First-principles data

formula, system, method, remark, result
the reaction RuO2* → RuO* + O* on Ru(0001) precovered with 5.9 I per nm², 1.02 nm² cell, harmonic transition-state theory on rev-vdW-DF2, "this method missed its lab check on clean surfaces' barriers; the barrier may be too high, as the path starts above the reactants' lowest state", "log10(kf/s⁻¹) at 200 °C 9.0; log10(kf/s⁻¹) at 300 °C 9.6; log10(kf/s⁻¹) at 400 °C 10.1; log₁₀(k_−1/s⁻¹), reverse step, per site with θ = 1 for each reacting adsorbate, T = 300 °C 4.8"
surface reaction CH3CH2C(O)CHCHCHCHCH* + O* ⟶ CH3CH2C(O)CHCHCCHCH* + OH* on the Mo(110) slab, -, harmonic transition-state theory on rev-vdW-DF2, this method missed its lab check on barriers, "log10 of the forward rate constant in s⁻¹ at 200 °C, per site at unit coverages -1.0; log10 of the forward rate constant in s⁻¹ at 300 °C, per site at unit coverages 1.4; log10 of the forward rate constant in s⁻¹ at 400 °C, per site at unit coverages 3.2; log₁₀(k_−1/s⁻¹), reverse step, per site with θ = 1 for each reacting adsorbate, T = 300 °C 6.9"